DFT results

cesium magnesium antimonide CsMgSb [P$\bar{6}$m2] by r2SCAN+rVV10 => density 3.83 g/cm³, energy above competing phases 138 meV/atom, cohesive energy 2.42 eV/atom
B2 MgRh by DFT-PBEsol => resistivity at 300 K of a square wire 8 nm wide 13.2 μΩ cm
vacancy-ordered double perovskite K$_{2}$SnCl$_{6}$ [Fm$\bar{3}$m] by r2SCAN+rVV10 => energy of formation -1.79 eV/atom; vs observed: formation enthalpy = -1518 kJ/mol (single crystal, 298 K)
LiVRhGa intermetallic [F$\bar{4}$3m] by HSE06, on the structure from r2SCAN+rVV10, of the electrons alone => refractive index in HSE06 5.256, birefringence in HSE06 0.000